ZrHfSe3Te, sheet | PBE (remark: doubtful) | workfunction 4.91 eV
Fe2 Mn1 [P-3m1, no. 164] | PBEsol | volume per atom 10.7 Å³/atom